Computed values

At the PET-MAD-S 1.6 (machine-learned potential) level, ZrIrPdAl in F-43m, No. 216 shows a second-order elastic constant C11 of 155.8 GPa, a second-order elastic constant C12 of 191.0 GPa and a second-order elastic constant C44 of -18.09 GPa.

According to HSE06, AuLiCuPSe4 in I-4, No. 82 (+0.5% uniaxial strain along [001]) has a lattice parameter a of 5.746 angstrom, a unit-cell edge length c of 10.86 angstrom, a D_calc of 5.688 g/cm3, an average nearest-neighbor distance of 2.344 angstrom, a shortest center-to-vertex distance in the Cu coordination polyhedron of 2.425 angstrom and a distance from Cu to its farthest first-shell neighbor of 2.425 angstrom.